{"formula": "La3CuGeSe7", "sg": "P63", "case": "N on Se's site, site 6c at 0.1 0.58 0.26", "xc": "r2SCAN+rVV10 with HSE06 band edges", "unpaired electrons (charge +1)": 0.00, "unpaired electrons (charge 0)": 1, "unpaired electrons (charge -1)": 0.00}
{"formula": "ordered Mg0.5Cd0.25Zn0.25O", "sg": "I-42m", "case": "vacancy on the oxygen sublattice", "xc": "r2SCAN with HSE06 band edges", "remark": "further charges may be stable", "unpaired electrons (charge +2)": 0.00, "unpaired electrons (charge +1)": 1, "unpaired electrons (charge 0)": 0.00}
{"formula": "Ba3Al(BO3)3", "sg": "R-3", "case": "nitrogen on the oxygen site, site 18f at 0.03 0.89 0.13", "xc": "r2SCAN with HSE06 band edges", "unpaired electrons (charge +1)": 0.00, "unpaired electrons (charge 0)": 1, "unpaired electrons (charge -1)": 0.00}
{"formula": "L-Mg2NF", "case": "lithium on the magnesium site", "xc": "r2SCAN with HSE06 band edges", "remark": "further charges may be stable", "unpaired electrons (charge 0)": 1, "unpaired electrons (charge -1)": 0.00}
{"formula": "AgScP2S6", "sg": "P-31c", "case": "vacancy on the scandium sublattice", "xc": "r2SCAN+rVV10 with HSE06 band edges", "remark": "further charges may be stable", "unpaired electrons (charge -1)": 2, "unpaired electrons (charge -2)": 1, "unpaired electrons (charge -3)": 0.00}
{"formula": "β-SnB4O7", "case": "oxygen self-interstitial", "xc": "r2SCAN with HSE06 band edges", "remark": "further charges may be stable", "unpaired electrons (charge +1)": 1, "unpaired electrons (charge 0)": 0.00, "unpaired electrons (charge -2)": 0.00}
{"formula": "ordered CuGa0.5Al0.5SeS", "sg": "C2", "case": "vacancy on the aluminum sublattice", "xc": "r2SCAN with HSE06 band edges", "remark": "further charges may be stable", "unpaired electrons (charge 0)": 1, "unpaired electrons (charge -1)": 2, "unpaired electrons (charge -3)": 0.00}
{"formula": "Ca2Hf7O16", "sg": "R-3", "case": "nitrogen on the oxygen site, site 6c at 0 0 0.43", "xc": "r2SCAN with HSE06 band edges", "unpaired electrons (charge +3)": 0.00, "unpaired electrons (charge +2)": 1, "unpaired electrons (charge +1)": 0.00, "unpaired electrons (charge -1)": 0.00}
{"formula": "ordered Hf0.25Zr0.75O2", "sg": "P1", "case": "vacancy on the hafnium sublattice", "xc": "r2SCAN with HSE06 band edges", "remark": "further charges may be stable", "unpaired electrons (charge +2)": 0.00, "unpaired electrons (charge +1)": 1, "unpaired electrons (charge 0)": 0.00, "unpaired electrons (charge -1)": 1, "unpaired electrons (charge -2)": 0.00, "unpaired electrons (charge -4)": 0.00}
{"formula": "W2MoSe6", "sg": "P-6m2", "case": "vacancy on the tungsten sublattice", "xc": "r2SCAN+rVV10 with HSE06 band edges", "unpaired electrons (charge -3)": 1, "unpaired electrons (charge -4)": 0.00}
{"formula": "RbSn2(PO4)3", "sg": "R-3", "case": "nickel on the tin site, site 6c at 0 0 0.15", "xc": "r2SCAN with HSE06 band edges", "remark": "further charges may be stable", "unpaired electrons (charge 0)": 0.00, "unpaired electrons (charge -2)": 2}
{"formula": "SrGeO3", "sg": "P-1", "case": "strontium self-interstitial", "xc": "r2SCAN with HSE06 band edges", "remark": "further charges may be stable", "unpaired electrons (charge +2)": 0.00, "unpaired electrons (charge +1)": 1}
{"formula": "β-SrCN2", "sg": "R-3m", "case": "silicon on the nitrogen site", "xc": "r2SCAN with HSE06 band edges", "remark": "further charges may be stable", "unpaired electrons (charge +3)": 0.00, "unpaired electrons (charge +1)": 0.00, "unpaired electrons (charge 0)": 1, "unpaired electrons (charge -1)": 0.00}
{"formula": "K2Ca6Si4O15", "sg": "P2/c", "case": "vacancy on the potassium sublattice", "xc": "r2SCAN with HSE06 band edges", "remark": "further charges may be stable", "unpaired electrons (charge 0)": 1, "unpaired electrons (charge -1)": 0.00}
{"formula": "AgGaSiSe4", "sg": "I-4", "case": "vacancy on the silicon sublattice", "xc": "r2SCAN+rVV10 with HSE06 band edges", "remark": "further charges may be stable", "unpaired electrons (charge +2)": 0.00, "unpaired electrons (charge +1)": 1, "unpaired electrons (charge 0)": 0.00, "unpaired electrons (charge -1)": 1, "unpaired electrons (charge -3)": 1, "unpaired electrons (charge -4)": 0.00}
{"formula": "Ba2Si5N8", "sg": "Pmn21", "case": "N on Si's site, site 2a at 0 0.95 0.69", "xc": "r2SCAN with HSE06 band edges", "remark": "further charges may be stable", "unpaired electrons (charge +1)": 0.00, "unpaired electrons (charge 0)": 1, "unpaired electrons (charge -1)": 0.00}
{"formula": "ordered Cd0.2Zn0.8Se", "sg": "I-4m2", "case": "selenium-on-cadmium antisite defect", "xc": "r2SCAN with HSE06 band edges", "unpaired electrons (charge +2)": 0.00, "unpaired electrons (charge +1)": 1, "unpaired electrons (charge 0)": 0.00, "unpaired electrons (charge -1)": 1, "unpaired electrons (charge -2)": 0.00}
{"formula": "Sn2P2Se6", "sg": "P2_1/c", "case": "nitrogen on the selenium site, site 4e at 0.29 0.7 0.96", "xc": "r2SCAN+rVV10 with HSE06 band edges", "remark": "further charges may be stable", "unpaired electrons (charge 0)": 1, "unpaired electrons (charge -1)": 0.00}
{"formula": "La3ZnGaSe7", "sg": "P63", "case": "Al on Zn's site", "xc": "r2SCAN+rVV10 with HSE06 band edges", "unpaired electrons (charge +1)": 0.00, "unpaired electrons (charge 0)": 1, "unpaired electrons (charge -1)": 0.00}
{"formula": "AgAl3As2Se2", "sg": "P-4m2", "case": "silicon on the aluminum site, site 1d at 0 0 0.5", "xc": "r2SCAN with HSE06 band edges", "remark": "further charges may be stable", "unpaired electrons (charge +1)": 0.00, "unpaired electrons (charge 0)": 1}
{"formula": "natrotantite (Na2Ta4O11)", "case": "nickel on the tantalum site, site 18e at 0.36 0 0.25", "xc": "r2SCAN with HSE06 band edges", "remark": "further charges may be stable", "unpaired electrons (charge +3)": 4, "unpaired electrons (charge +2)": 1, "unpaired electrons (charge +1)": 0.00, "unpaired electrons (charge -1)": 0.00, "unpaired electrons (charge -2)": 1, "unpaired electrons (charge -3)": 2}
{"formula": "AgBi4F13", "sg": "I-4", "case": "bismuth-on-silver antisite defect", "xc": "r2SCAN with HSE06 band edges", "remark": "further charges may be stable", "unpaired electrons (charge +2)": 0.00, "unpaired electrons (charge +1)": 1}
{"formula": "TbTaO4", "sg": "C2/c", "case": "fluorine on the oxygen site, site 8f at 0.16 0.29 0.66", "xc": "r2SCAN with HSE06 band edges", "unpaired electrons (charge +1)": 0.00, "unpaired electrons (charge 0)": 1, "unpaired electrons (charge -1)": 0.00}
{"formula": "zinc-blende Ge0.5Si0.5", "sg": "F-43m", "case": "cerium on the germanium site", "xc": "r2SCAN with HSE06 band edges", "unpaired electrons (charge +1)": 1, "unpaired electrons (charge 0)": 2, "unpaired electrons (charge -1)": 1}